Relaxed structures from a DFT study of K on Ga's site in Ga3AlAs4 (P-43m)

They can include metastable forms and reference structures, such as a clean host or a free molecule. Learned potentials proposed many of the starting structures, and made any amorphous part.

A periodic cell (Al6As24Ga17K, charge -2), relaxed in r2SCAN with forces of up to 0.17 eV/Å left:
48
Lattice="-5.6712 -5.6712 5.6712 -5.6712 5.6712 5.6712 -5.6712 0 -11.3425" pbc="T T T"
As -9.934 -1.487 -7.052
As -7.147 1.289 -7.132
Ga -8.53 2.698 -5.758
Ga -8.535 -2.984 -5.67
Al -5.783 -0.07 -5.702
As -9.978 -4.351 -4.305
As -9.984 1.378 -4.284
As -4.306 1.36 -4.299
As -7.132 -1.49 -4.237
Ga -2.875 -0.026 -2.86
Ga -8.453 0.071 -2.876
Ga -11.362 2.803 -2.856
Ga -5.706 -2.784 -2.75
K -10.928 -2.297 -2.375
As -12.761 1.355 -1.482
As -7.008 1.522 -1.493
As -4.285 -1.388 -1.366
As -9.948 4.232 -1.445
As -9.181 -0.713 -0.702
Al -5.758 0.009 0.009
Ga -8.523 2.823 -0.034
Ga -8.461 -2.895 0.055
Al -11.335 0.09 0.065
As -12.766 -1.471 1.307
As -4.285 1.381 1.393
As -7.111 4.249 1.384
As -7.035 -1.481 1.507
As -9.962 1.523 1.505
Ga -11.298 -2.764 2.75
Ga -14.218 -0.065 2.71
Ga -2.885 -0.077 2.842
Ga -8.498 0.023 2.811
Ga -5.67 2.838 2.782
Ga -5.66 -2.885 2.911
As -7.124 -4.321 4.246
As -9.933 -1.388 4.198
As -12.808 1.368 4.204
As -7.088 1.453 4.206
As -4.252 4.209 4.199
Ga -8.567 -2.854 5.607
Al -11.378 -0.007 5.631
Al -5.759 -0.037 5.623
Al -5.664 5.598 5.636
Ga -8.539 2.801 5.665
As -7.183 -1.44 6.938
As -9.982 1.402 7.076
As -7.117 4.209 7.064
Ga -8.519 -0.067 8.387

A periodic cell (Al6As24Ga17K), relaxed in r2SCAN with forces of up to 0.12 eV/Å left:
48
Lattice="-5.6712 -5.6712 5.6712 -5.6712 5.6712 5.6712 -5.6712 0 -11.3425" pbc="T T T"
As -9.92 -1.506 -7.079
As -7.414 0.938 -6.608
Al -11.201 0.101 -5.766
Ga -8.502 -2.919 -5.595
Ga -8.538 2.83 -5.556
Al -5.539 -0.122 -5.546
As -12.689 4.258 -4.266
As -9.946 -4.233 -4.189
As -7.073 -1.474 -4.179
As -9.933 1.41 -4.147
K -12.345 -2.806 -2.852
Ga -5.681 2.801 -2.878
Ga -2.798 -0.008 -2.836
Ga -11.359 2.845 -2.775
Ga -8.488 -0.052 -2.745
As -9.947 -1.469 -1.451
As -15.524 -1.437 -1.448
As -4.219 -1.41 -1.415
As -12.727 1.406 -1.382
As -7.035 1.412 -1.405
As -9.867 4.238 -1.426
Ga -8.5 -2.779 -0.041
Al -16.88 0.017 0.018
Al -11.227 -0.024 -0.019
Al -5.615 0.008 0.012
Ga -8.46 2.827 -0.008
As -9.86 -4.241 1.429
As -12.708 -1.413 1.405
As -7.079 -1.383 1.404
As -4.178 1.434 1.433
As -9.901 1.452 1.421
As -7.051 4.274 1.391
Ga -5.738 -2.811 2.828
Ga -2.848 -0.121 2.834
Ga -14.162 0.02 2.785
Ga -8.488 0.03 2.805
Ga -5.63 2.885 2.784
Ga -11.323 2.796 2.89
As -9.952 -1.401 4.173
As -7.044 1.475 4.191
As -7.04 -4.286 4.259
As -12.752 1.399 4.275
Ga -8.538 -2.842 5.541
Al -11.31 0.019 5.655
Ga -8.457 2.864 5.661
As -7.465 -0.907 6.571
As -9.956 1.51 7.073
Ga -8.552 0.139 8.508

A periodic cell (Al6As24Ga17K, atomic moments summing to 1.1 μB), relaxed in r2SCAN with forces of up to 0.12 eV/Å left:
48
Lattice="-5.6712 -5.6712 5.6712 -5.6712 5.6712 5.6712 -5.6712 0 -11.3425" pbc="T T T"
Ga -8.468 -0.06 -8.444
As -7.051 1.357 -7.123
As -9.917 4.183 -7.087
As -9.898 -1.491 -7.05
Al -5.727 -0.057 -5.697
Ga -8.488 2.678 -5.719
Ga -8.525 -2.988 -5.624
Al -11.287 5.623 -5.64
As -4.277 1.336 -4.252
As -12.756 4.211 -4.253
As -9.97 -4.294 -4.214
As -7.092 -1.493 -4.249
As -9.948 1.351 -4.223
Ga -5.677 -2.812 -2.772
K -11.352 -1.98 -2.806
Ga -2.835 -0.053 -2.838
Ga -8.384 0.032 -2.849
Ga -11.34 2.808 -2.835
As -4.244 -1.428 -1.379
As -12.733 1.351 -1.447
As -7.006 1.454 -1.419
As -9.924 4.212 -1.419
As -9.424 -1.04 -0.901
Al -5.663 -0.019 0.023
Ga -8.505 2.809 -0.02
Ga -8.413 -2.996 0.092
Al -11.361 0.049 0.122
As -12.785 -1.489 1.373
As -7.091 4.243 1.379
As -7.063 -1.438 1.466
As -4.249 1.354 1.458
As -9.925 1.471 1.483
Ga -11.323 -2.828 2.769
Ga -14.22 -0.054 2.766
Ga -8.498 0.003 2.833
Ga -5.657 2.861 2.774
Ga -5.685 -2.834 2.899
As -7.064 -4.336 4.248
As -9.944 -1.432 4.199
As -12.759 1.352 4.21
As -7.078 1.468 4.191
Ga -8.602 -2.994 5.569
Al -11.347 -0.02 5.646
Al -5.645 0.04 5.555
Ga -8.5 2.807 5.688
As -7.573 -1.057 6.582
As -10 1.451 7.087
Ga -8.625 0.031 8.517

A periodic cell (Al6As24Ga17K, charge +2), relaxed in r2SCAN with forces of up to 0.11 eV/Å left:
48
Lattice="-5.6712 -5.6712 5.6712 -5.6712 5.6712 5.6712 -5.6712 0 -11.3425" pbc="T T T"
Ga -8.447 -0.091 -8.394
As -6.999 1.389 -7.17
As -9.842 4.184 -7.052
Ga -8.577 -3.045 -5.666
Al -5.768 -0.083 -5.717
Ga -8.437 2.617 -5.684
Al -11.247 5.6 -5.621
As -7.168 -1.494 -4.285
As -10.015 -4.264 -4.17
As -4.303 1.244 -4.188
As -9.976 1.283 -4.191
As -12.757 4.214 -4.243
Ga -5.727 -2.742 -2.793
K -11.352 -1.772 -2.814
Ga -2.83 -0.14 -2.837
Ga -8.311 0.049 -2.794
Ga -11.336 2.808 -2.836
As -12.7 1.29 -1.476
As -4.276 -1.421 -1.371
As -6.97 1.539 -1.407
As -9.917 4.219 -1.43
As -9.202 -1.132 -0.696
Ga -8.57 -3.342 -0.099
Al -5.667 0.033 -0.024
Ga -8.497 2.856 -0.02
Al -11.283 0.059 0.169
As -7.361 -1.25 1.203
As -12.699 -1.485 1.4
As -7.059 4.245 1.374
As -9.952 1.576 1.489
As -4.316 1.266 1.555
Ga -14.234 -0.078 2.717
Ga -11.22 -2.822 2.832
Ga -5.795 -2.827 2.826
Ga -8.499 0.196 2.837
Ga -5.606 2.927 2.796
As -12.688 1.268 4.117
As -7.039 -4.42 4.186
As -7.052 1.576 4.188
As -4.319 -1.488 4.259
As -9.644 -1.259 4.468
Al -5.726 0.053 5.51
Al -11.341 0.026 5.695
Ga -8.511 2.856 5.689
Ga -8.461 -3.331 5.751
As -7.8 -1.134 6.382
As -10.035 1.535 7.075
Ga -8.694 0.054 8.468

A periodic cell (Al6As24Ga17K, charge +2, atomic moments summing to 1.1 μB), relaxed in r2SCAN:
48
Lattice="-5.6712 -5.6712 5.6712 -5.6712 5.6712 5.6712 -5.6712 0 -11.3425" pbc="T T T"
As -9.913 4.222 -7.081
As -7.343 1.065 -6.897
Ga -8.583 -2.993 -5.671
Al -5.652 -0.159 -5.658
Ga -8.578 2.746 -5.633
As -7.16 -1.501 -4.263
As -10.058 -4.194 -4.181
As -9.951 1.315 -4.151
As -4.315 1.281 -4.203
Ga -5.694 -2.756 -2.771
Ga -2.831 -0.095 -2.83
Ga -8.307 0.052 -2.78
Ga -11.37 2.823 -2.833
K -11.476 -2.144 -2.232
As -6.966 1.567 -1.47
As -9.897 4.23 -1.483
As -4.254 -1.41 -1.367
As -12.694 1.345 -1.415
As -9.149 -1.097 -0.668
Ga -8.53 -3.326 -0.082
Al -5.626 0.109 -0.065
Ga -8.472 2.873 -0.051
Al -16.958 0.015 0.015
Al -11.244 0.13 0.195
As -7.305 -1.216 1.165
As -12.743 -1.444 1.308
As -4.245 1.427 1.422
As -7.066 4.256 1.383
As -9.889 1.605 1.507
Ga -11.297 -2.748 2.733
Ga -2.89 -0.126 2.736
Ga -14.239 -0.017 2.677
Ga -5.748 -2.932 2.756
Ga -5.651 2.877 2.796
Ga -8.514 0.116 2.854
As -12.679 1.264 4.121
As -7.105 -4.318 4.206
As -4.314 -1.51 4.175
As -9.887 -1.407 4.16
As -7.033 1.459 4.223
Ga -8.569 -2.928 5.547
Al -11.301 -0.069 5.624
Al -5.612 0.007 5.591
Ga -8.484 2.816 5.65
As -7.387 -1.189 6.73
As -9.945 1.414 7.02
As -7.066 4.217 7.039
Ga -8.561 0.022 8.517

A periodic cell (Al6As24Ga17K, charge +4), relaxed in r2SCAN with forces of up to 0.16 eV/Å left:
48
Lattice="-5.6712 -5.6712 5.6712 -5.6712 5.6712 5.6712 -5.6712 0 -11.3425" pbc="T T T"
As -9.56 -1.017 -6.985
As -7.774 0.772 -6.759
Ga -8.55 -2.765 -5.634
Al -11.28 0.054 -5.633
Ga -8.761 2.747 -5.568
Al -5.802 -0.165 -5.519
As -10.109 -4.136 -4.431
As -7.172 -1.518 -4.056
As -10.062 1.415 -4.038
Ga -2.866 -0.018 -2.995
Ga -14.041 -0.172 -2.887
Ga -5.781 -2.894 -2.682
Ga -8.45 0.157 -2.729
Ga -11.413 2.905 -2.724
K -11.311 -2.907 -1.74
As -4.164 -1.502 -1.524
As -6.918 1.52 -1.488
As -7.207 -4.294 -1.361
As -12.892 1.477 -1.443
As -10.001 4.296 -1.358
As -9.594 -0.68 -0.665
Al -5.594 -0.035 -0.139
Ga -8.398 2.888 -0.141
Al -11.715 0.138 0.131
Ga -8.394 -2.745 0.182
As -9.653 1.2 1.161
As -4.273 1.496 1.223
As -10.001 -4.217 1.322
As -12.946 -1.44 1.444
As -7.068 4.237 1.359
As -6.847 -1.403 1.474
Ga -2.767 0.08 2.369
Ga -5.683 -3.141 2.611
Ga -11.296 -2.721 2.756
Ga -8.332 -0.036 2.846
Ga -14.411 0.097 2.833
Ga -5.647 2.831 2.757
As -7.125 -4.311 4.149
As -9.88 -1.339 4.156
As -6.991 1.415 4.216
As -4.218 4.204 4.191
Ga -8.492 -2.818 5.5
Al -11.333 -0.028 5.632
Ga -8.423 2.788 5.587
As -6.949 -1.574 6.915
As -9.754 1.299 6.992
As -7.01 4.195 6.975
Al -11.358 -0.038 11.19

A periodic cell (Al6As24Ga17K, charge -1, atomic moments summing to 0.5 μB), relaxed in r2SCAN with forces of up to 0.13 eV/Å left:
48
Lattice="-5.6712 -5.6712 5.6712 -5.6712 5.6712 5.6712 -5.6712 0 -11.3425" pbc="T T T"
As -7.448 0.928 -6.608
Al -11.22 0.095 -5.754
Ga -8.502 -2.912 -5.593
Al -5.574 -0.108 -5.564
Ga -8.548 2.82 -5.578
As -12.699 4.259 -4.261
As -9.935 -4.25 -4.192
As -7.052 -1.482 -4.174
As -9.939 1.423 -4.152
Ga -5.676 2.819 -2.891
K -12.274 -2.795 -2.844
Ga -8.48 -0.041 -2.762
Ga -2.803 -0.008 -2.836
Ga -11.363 2.836 -2.775
As -15.531 -1.431 -1.457
As -9.92 -1.445 -1.437
As -4.215 -1.423 -1.41
As -12.733 1.407 -1.374
As -7.029 1.419 -1.414
As -9.877 4.241 -1.42
Ga -8.497 -2.781 -0.031
Al -16.884 0.008 0.017
Al -11.226 -0.015 -0.011
Al -5.612 0.01 0.008
Ga -8.464 2.828 -0.011
As -9.869 -4.249 1.421
As -12.718 -1.418 1.387
As -7.073 -1.383 1.41
As -4.18 1.431 1.426
As -9.895 1.452 1.436
As -7.052 4.284 1.378
Ga -5.737 -2.818 2.838
Ga -2.859 -0.118 2.846
Ga -14.16 0.004 2.783
Ga -8.473 0.034 2.823
Ga -5.633 2.893 2.767
Ga -11.331 2.794 2.899
As -9.953 -1.409 4.169
As -7.013 1.489 4.179
As -7.05 -4.291 4.265
As -4.267 -1.509 4.266
As -12.754 1.391 4.279
Ga -8.534 -2.831 5.555
Al -11.3 0.018 5.655
Ga -8.447 2.844 5.662
As -7.487 -0.893 6.565
As -9.961 1.506 7.086
Ga -8.541 0.124 8.505

A periodic cell (Al6As24Ga17K, charge +1, atomic moments summing to 0.5 μB), relaxed in r2SCAN:
48
Lattice="-5.6712 -5.6712 5.6712 -5.6712 5.6712 5.6712 -5.6712 0 -11.3425" pbc="T T T"
Ga -8.479 -0.055 -8.476
As -7.059 1.364 -7.164
As -9.915 4.185 -7.06
Ga -8.584 -3.021 -5.669
Al -5.79 -0.09 -5.726
Ga -8.494 2.639 -5.72
Al -11.303 5.633 -5.65
As -7.168 -1.502 -4.262
As -10.038 -4.255 -4.205
As -4.358 1.243 -4.203
As -9.925 1.299 -4.165
Ga -11.351 2.799 -2.852
Ga -5.723 -2.758 -2.771
Ga -2.858 -0.1 -2.816
Ga -8.284 0.056 -2.761
K -11.172 -1.879 -2.574
As -12.679 1.325 -1.417
As -6.967 1.572 -1.435
As -9.945 4.223 -1.447
As -4.275 -1.43 -1.348
As -9.135 -1.098 -0.615
Ga -8.579 -3.346 -0.078
Al -5.632 0.098 -0.032
Ga -8.509 2.867 -0.029
Al -11.272 0.081 0.217
As -7.302 -1.232 1.208
As -12.779 -1.481 1.316
As -7.089 4.249 1.397
As -4.24 1.392 1.458
As -9.919 1.579 1.524
Ga -11.304 -2.758 2.73
Ga -14.256 -0.068 2.698
Ga -5.748 -2.919 2.794
Ga -5.649 2.874 2.792
Ga -8.524 0.114 2.876
As -12.702 1.255 4.134
As -7.112 -4.335 4.222
As -4.299 -1.49 4.194
As -9.902 -1.421 4.176
As -7.047 1.476 4.233
Ga -8.592 -2.962 5.567
Al -11.324 -0.074 5.637
Al -5.634 0.01 5.592
Ga -8.502 2.81 5.688
As -7.475 -1.149 6.691
As -9.974 1.405 7.051
As -7.096 4.212 7.079
Ga -8.588 0.006 8.552

A periodic cell (Al6As24Ga17K, charge +1, atomic moments summing to 1.6 μB), relaxed in r2SCAN:
48
Lattice="-5.6712 -5.6712 5.6712 -5.6712 5.6712 5.6712 -5.6712 0 -11.3425" pbc="T T T"
As -7.442 0.951 -6.736
Ga -8.554 -2.941 -5.615
Al -5.585 -0.128 -5.616
Ga -8.609 2.793 -5.603
As -4.237 1.4 -4.268
As -12.717 4.23 -4.289
As -10.02 -4.192 -4.163
As -7.074 -1.503 -4.244
As -9.99 1.383 -4.183
Ga -8.388 0.044 -2.894
Ga -2.817 -0.03 -2.865
Ga -5.653 -2.837 -2.774
Ga -11.382 2.835 -2.791
K -11.873 -2.406 -2.35
As -9.882 4.231 -1.46
As -4.223 -1.412 -1.416
As -12.771 1.389 -1.417
As -7.013 1.453 -1.443
As -9.531 -1.109 -1.099
Ga -8.399 -2.923 0.037
Al -16.935 0.025 0.028
Al -5.641 0 -0.017
Ga -8.477 2.826 -0.038
Al -11.328 0.079 0.069
As -12.757 -1.444 1.36
As -7.046 -1.408 1.424
As -4.241 1.417 1.409
As -9.892 1.476 1.449
As -7.072 4.255 1.371
Ga -14.213 0.019 2.737
Ga -5.706 -2.853 2.841
Ga -11.326 -2.818 2.771
Ga -2.893 -0.13 2.751
Ga -8.485 0.004 2.806
Ga -5.664 2.865 2.785
As -7.063 -4.314 4.231
As -9.937 -1.409 4.177
As -12.746 1.364 4.21
As -7.07 1.452 4.189
As -4.24 4.231 4.229
As -4.258 -1.506 4.253
Ga -8.563 -2.917 5.54
Al -11.328 -0.014 5.635
Al -5.604 0.052 5.558
Ga -8.478 2.831 5.65
As -7.421 -1.096 6.662
As -9.969 1.464 7.046
Ga -8.587 0.071 8.482

A periodic cell (Al6As24Ga17K, charge +3, atomic moments summing to 0.5 μB), relaxed in r2SCAN with forces of up to 0.11 eV/Å left:
48
Lattice="-5.6712 -5.6712 5.6712 -5.6712 5.6712 5.6712 -5.6712 0 -11.3425" pbc="T T T"
As -7.206 1.143 -6.956
Ga -8.585 -3.025 -5.66
Al -5.614 -0.14 -5.652
Ga -8.503 2.696 -5.612
As -7.162 -1.483 -4.299
As -12.733 4.216 -4.275
As -9.997 1.283 -4.173
As -4.247 1.279 -4.175
As -10.021 -4.239 -4.144
Ga -5.689 -2.731 -2.803
Ga -2.799 -0.139 -2.837
Ga -8.328 0.04 -2.798
Ga -11.351 2.823 -2.823
K -11.565 -1.935 -2.646
As -12.716 1.314 -1.471
As -9.867 4.204 -1.455
As -15.512 -1.464 -1.393
As -4.251 -1.408 -1.383
As -6.963 1.528 -1.431
As -9.223 -1.141 -0.732
Ga -8.514 -3.322 -0.095
Al -16.902 -0.035 0.048
Al -5.661 0.031 -0.05
Ga -8.46 2.846 -0.028
Al -11.271 0.089 0.151
As -7.358 -1.237 1.183
As -12.677 -1.465 1.394
As -7.041 4.254 1.36
As -4.331 1.292 1.524
As -9.932 1.588 1.472
Ga -14.211 -0.05 2.714
Ga -11.216 -2.82 2.831
Ga -5.817 -2.807 2.786
Ga -2.857 -0.16 2.832
Ga -8.492 0.203 2.824
Ga -5.61 2.938 2.799
As -12.661 1.285 4.099
As -7.017 -4.406 4.175
As -7.039 1.572 4.179
As -4.335 -1.502 4.254
As -9.627 -1.241 4.462
Al -5.728 0.05 5.516
Ga -8.451 -3.329 5.731
Al -11.322 0.037 5.686
Ga -8.499 2.853 5.666
As -7.803 -1.129 6.379
As -10.031 1.557 7.062
Ga -8.696 0.085 8.455

A periodic cell (Al6As24Ga17K, charge +2, atomic moments summing to 1.1 μB), relaxed in r2SCAN with forces of up to 0.13 eV/Å left:
48
Lattice="-5.6712 -5.6712 5.6712 -5.6712 5.6712 5.6712 -5.6712 0 -11.3425" pbc="T T T"
Ga -8.573 -0.221 -8.431
As -9.855 4.185 -7.057
As -7.409 0.643 -6.344
Ga -8.651 -2.928 -5.672
Al -5.227 -0.039 -5.666
Ga -8.613 2.727 -5.447
As -7.252 -1.2 -4.545
As -12.737 4.266 -4.255
As -9.968 -4.196 -4.123
As -10.081 1.397 -4.111
Ga -2.726 -0.04 -2.836
Ga -8.485 0.069 -2.828
Ga -11.437 2.874 -2.759
K -12.305 -2.87 -2.459
As -9.774 4.185 -1.51
As -9.754 -1.355 -1.362
As -4.189 -1.395 -1.439
As -12.811 1.422 -1.392
As -6.975 1.405 -1.443
Al -11.339 -0.006 -0.055
Ga -8.386 2.814 -0.058
Ga -8.391 -2.848 -0.038
Al -5.577 0.011 0.011
Al -16.909 0.017 0.062
As -9.862 1.415 1.311
As -7.019 4.278 1.346
As -12.707 -1.468 1.359
As -7.059 -1.37 1.377
As -9.751 -4.217 1.461
As -4.157 1.403 1.492
Ga -14.125 0.013 2.714
Ga -5.779 -2.873 2.78
Ga -11.298 -2.847 2.775
Ga -8.486 0.011 2.806
Ga -11.159 2.792 2.833
Ga -5.628 2.888 2.782
As -12.711 1.437 4.141
As -4.399 -1.547 4.239
As -9.911 -1.429 4.181
As -7.072 1.487 4.163
As -7.028 -4.316 4.264
Ga -8.522 -2.906 5.582
Al -11.285 0.026 5.589
Al -5.632 0.091 5.559
Ga -8.462 2.828 5.666
As -7.406 -1.057 6.698
As -9.962 1.467 7.055
Ga -8.587 0.077 8.518

A periodic cell (Al6As24Ga17K, atomic moments summing to 1.1 μB), relaxed in r2SCAN with forces of up to 0.15 eV/Å left:
48
Lattice="-5.6712 -5.6712 5.6712 -5.6712 5.6712 5.6712 -5.6712 0 -11.3425" pbc="T T T"
Ga -8.465 -0.067 -8.457
As -9.892 -1.486 -7.058
As -7.057 1.329 -7.108
As -9.897 4.202 -7.098
Al -5.705 -0.063 -5.694
Ga -8.481 2.685 -5.723
Ga -8.512 -2.975 -5.631
As -7.077 -1.488 -4.254
As -4.26 1.348 -4.262
As -12.739 4.221 -4.266
As -9.964 -4.258 -4.206
As -9.942 1.359 -4.232
Ga -8.382 0.033 -2.866
Ga -5.668 -2.811 -2.781
K -11.464 -1.977 -2.784
Ga -2.819 -0.039 -2.847
Ga -11.326 2.822 -2.843
As -12.724 1.364 -1.459
As -4.233 -1.416 -1.396
As -6.997 1.455 -1.433
As -9.905 4.22 -1.425
As -9.439 -1.062 -0.951
Al -16.938 -0.026 0.029
Al -5.649 -0.009 0.011
Ga -8.483 2.817 -0.032
Ga -8.399 -2.981 0.079
Al -11.342 0.059 0.103
As -12.773 -1.474 1.358
As -7.077 4.257 1.368
As -7.058 -1.422 1.453
As -4.238 1.364 1.453
As -9.911 1.481 1.467
Ga -11.315 -2.821 2.757
Ga -14.212 -0.04 2.754
Ga -8.494 0.014 2.821
Ga -5.643 2.881 2.764
Ga -5.682 -2.815 2.884
As -7.048 -4.32 4.239
As -9.934 -1.426 4.189
As -12.748 1.358 4.202
As -7.066 1.483 4.171
Al -5.629 0.058 5.537
Ga -8.585 -2.983 5.567
Al -11.333 -0.009 5.634
Ga -8.484 2.826 5.668
As -7.582 -1.011 6.54
As -9.995 1.478 7.068
Ga -8.625 0.062 8.497

A periodic cell (Al6As24Ga17K, atomic moments summing to 1.1 μB), relaxed in r2SCAN:
48
Lattice="-5.6712 -5.6712 5.6712 -5.6712 5.6712 5.6712 -5.6712 0 -11.3425" pbc="T T T"
Ga -8.508 -0.014 -8.438
As -7.037 1.418 -7.178
Ga -8.431 -2.87 -5.792
Ga -8.485 2.717 -5.759
Al -5.783 -0.012 -5.702
As -4.283 1.334 -4.26
As -9.934 1.372 -4.298
As -7.13 -1.468 -4.231
K -10.642 -2.676 -3.197
Ga -11.313 2.81 -2.913
Ga -5.688 -2.831 -2.796
Ga -2.856 -0.051 -2.836
Ga -8.461 0.066 -2.833
As -12.725 1.378 -1.528
As -7.132 -4.272 -1.434
As -4.28 -1.431 -1.393
As -7.053 1.447 -1.406
As -9.983 4.223 -1.418
As -9.626 -1.075 -1.014
Al -5.698 -0.025 0.017
Ga -8.549 2.819 -0.012
Ga -8.485 -2.902 0.089
Al -11.443 0.049 0.082
As -15.187 0.869 0.922
As -12.751 -1.542 1.396
As -1.47 -1.455 1.428
As -4.259 1.36 1.409
As -7.122 4.231 1.39
As -7.095 -1.424 1.473
As -9.964 1.441 1.455
Ga -11.298 -2.869 2.809
Ga -8.542 -0.002 2.848
Ga -5.69 2.792 2.75
Ga -5.702 -2.851 2.868
Ga -14.137 -0.147 2.857
As -7.141 -4.271 4.247
As -9.972 -1.425 4.226
As -7.114 1.441 4.211
As -4.282 4.163 4.194
As -4.303 -1.446 4.281
Al -5.759 0.005 5.643
Al -5.782 5.532 5.568
Ga -8.568 -2.848 5.657
Al -11.386 -0.02 5.659
Ga -8.54 2.798 5.678
As -7.277 -1.306 6.96
As -10.01 1.427 7.083
Ga -8.597 -0.012 8.473

A periodic cell (Al6As24Ga17K, charge -1, atomic moments summing to 0.5 μB), relaxed in r2SCAN with forces of up to 0.12 eV/Å left:
48
Lattice="-5.6712 -5.6712 5.6712 -5.6712 5.6712 5.6712 -5.6712 0 -11.3425" pbc="T T T"
Ga -8.511 -0.029 -8.484
As -7.069 1.387 -7.18
Ga -8.471 -2.91 -5.774
Ga -8.503 2.721 -5.783
Al -5.792 -0.028 -5.72
As -9.698 -4.661 -4.654
As -9.946 1.383 -4.314
As -4.289 1.352 -4.295
As -7.138 -1.472 -4.246
Ga -2.856 -0.034 -2.87
Ga -8.435 0.107 -2.869
Ga -11.319 2.817 -2.911
Ga -5.689 -2.807 -2.798
K -10.466 -2.674 -2.774
As -7.144 -4.274 -1.468
As -12.739 1.383 -1.544
As -4.271 -1.416 -1.407
As -7.019 1.496 -1.45
As -9.963 4.238 -1.441
As -9.425 -0.86 -0.854
Al -5.697 -0.006 -0.013
Ga -8.543 2.824 -0.027
Ga -8.457 -2.879 0.085
Al -11.44 0.067 0.05
As -12.75 -1.522 1.358
As -4.24 1.365 1.365
As -7.109 4.228 1.378
As -7.041 -1.439 1.473
As -9.975 1.466 1.458
Ga -5.66 2.78 2.736
Ga -11.266 -2.817 2.789
Ga -14.166 -0.119 2.767
Ga -8.514 0.015 2.816
Ga -5.648 -2.877 2.865
As -4.263 4.164 4.143
As -7.126 -4.285 4.216
As -9.921 -1.402 4.223
As -7.089 1.434 4.2
As -4.272 -1.452 4.262
Al -5.748 5.522 5.528
Al -11.387 -0.016 5.626
Al -5.769 -0.042 5.646
Ga -8.535 2.792 5.648
Ga -8.508 -2.82 5.652
As -7.103 -1.464 7.048
As -9.976 1.393 7.054
As -7.128 4.209 7.058
Ga -8.524 -0.066 8.389

A periodic cell (Al6As24Ga17K, charge -2), relaxed in r2SCAN with forces of up to 0.16 eV/Å left:
48
Lattice="-5.6712 -5.6712 5.6712 -5.6712 5.6712 5.6712 -5.6712 0 -11.3425" pbc="T T T"
As -7.816 0.682 -6.377
Ga -8.548 -2.885 -5.625
Al -5.673 -0.089 -5.585
Ga -8.597 2.843 -5.594
As -9.948 -4.277 -4.254
As -12.727 4.268 -4.273
As -7.063 -1.513 -4.159
As -10.006 1.461 -4.153
Ga -2.854 -0.016 -2.863
Ga -8.474 0.026 -2.82
Ga -11.409 2.847 -2.758
K -11.943 -3.159 -2.313
As -4.25 -1.433 -1.417
As -9.842 -1.325 -1.405
As -12.787 1.412 -1.384
As -7.038 1.454 -1.432
As -9.921 4.271 -1.424
Ga -8.495 -2.757 -0.031
Al -16.927 -0.004 -0.032
Al -11.254 0.031 -0.02
Al -5.635 0.021 -0.007
Ga -8.499 2.849 -0.021
As -9.91 -4.239 1.389
As -12.717 -1.413 1.368
As -7.037 -1.42 1.415
As -9.901 1.452 1.442
As -4.203 1.454 1.375
As -7.069 4.268 1.388
Ga -14.183 -0.004 2.741
Ga -5.713 -2.909 2.828
Ga -11.326 -2.821 2.793
Ga -2.901 -0.089 2.805
Ga -8.458 0.016 2.805
Ga -5.642 2.854 2.78
Ga -11.35 2.765 2.916
As -7.11 -4.304 4.241
As -4.322 -1.519 4.221
As -9.919 -1.396 4.188
As -7.04 1.461 4.198
As -12.79 1.369 4.278
Ga -8.46 -2.749 5.612
Al -11.324 -0.005 5.642
Al -5.626 0.049 5.616
Ga -8.468 2.841 5.656
As -7.073 -1.306 6.935
As -9.933 1.433 7.048
Ga -8.453 0.022 8.4
As -9.879 -1.416 9.849

A periodic cell (Al6As24Ga17K, atomic moments summing to 1.1 μB), relaxed in r2SCAN:
48
Lattice="-5.6712 -5.6712 5.6712 -5.6712 5.6712 5.6712 -5.6712 0 -11.3425" pbc="T T T"
As -7.429 0.984 -6.751
Ga -8.546 -2.931 -5.622
Al -5.62 -0.108 -5.626
Ga -8.59 2.787 -5.627
As -4.243 1.397 -4.269
As -12.725 4.237 -4.277
As -10.002 -4.208 -4.182
As -7.061 -1.507 -4.23
As -9.98 1.396 -4.193
Ga -8.397 0.035 -2.895
Ga -2.83 -0.035 -2.862
Ga -5.667 -2.849 -2.764
Ga -11.383 2.826 -2.794
K -11.833 -2.443 -2.388
As -9.897 4.233 -1.451
As -4.234 -1.419 -1.407
As -12.774 1.386 -1.419
As -7.015 1.453 -1.446
As -9.555 -1.116 -1.118
Ga -8.417 -2.905 0.033
Al -16.937 0.017 0.02
Al -5.649 0.001 -0.01
Ga -8.484 2.826 -0.04
Al -11.319 0.07 0.057
As -12.755 -1.442 1.36
As -7.055 -1.407 1.434
As -4.238 1.415 1.406
As -9.902 1.475 1.449
As -7.073 4.258 1.369
Ga -14.212 0.007 2.738
Ga -5.717 -2.855 2.847
Ga -11.324 -2.812 2.77
Ga -2.891 -0.115 2.783
Ga -8.483 0.017 2.814
Ga -5.658 2.87 2.779
As -7.082 -4.314 4.234
As -4.272 -1.51 4.246
As -9.931 -1.411 4.177
As -12.756 1.356 4.23
As -7.053 1.464 4.189
Ga -8.548 -2.891 5.565
Al -11.32 -0.012 5.64
Al -5.611 0.043 5.571
Ga -8.473 2.83 5.656
As -7.383 -1.114 6.69
As -9.968 1.469 7.057
Ga -8.572 0.06 8.458
As -9.906 -1.43 9.892
